compound; space group; system; theory; calculated VBM–CBM gap [eV]; experimental value
Sr2ZnO3; Pnma; -; r2SCAN; 3.29; -
trigonal Zn2GeN2; P3m1; -; r2SCAN; 0.00; -
monoclinic AcS2; C2/m; -; DD-RSH-CAM with spin-orbit coupling; 2.08; -
BaZn4O5; P1; no spin; r2SCAN; 1.03; -
orthorhombic PbAu2O5; Pmn21; -; r2SCAN+rVV10; 0.63; -
CsK4BaMg8Ga8(NO)F48·2H2O; P1; -; HSE06; 3.36; -
tetragonal RbCl4F5; I4/m; -; HSE06; 4.06; -
tetragonal AuInSe2; P42/m; -; HSE06; 3.19; -
orthorhombic TiTa2O6(O2); F222; -; HSE06; 2.90; -
orthorhombic Mg3PtO5; Pmn21; nonmagnetic calculation; r2SCAN; 0.84; -
orthorhombic ZnGa2SnN4; Pmn21; -; HSE06; 2.08; -
PbMgCd4O2(OH)6F4; Pm; -; HSE06; 2.73; -
Ge; I4/mmm; -; r2SCAN; 0.00; -
monoclinic TiO2; C2; -; HSE06; 4.48; TiO2 (TiO2(B)): band gap 3.0 eV (n-type)
monoclinic Sr2Ge3O8; C2/m; -; G0W0 with spin-orbit coupling; 5.43; -
rhombohedral ordered Mg0.5Cd0.5O; R-3m; -; r2SCAN; 2.06; -